compound	symmetry	case	method	electron band mass [m₀]
BaPb2Te3	P-3m1	+1% biaxial strain in the (0001) plane, other dimensions held	rMS-RPBEl	0.20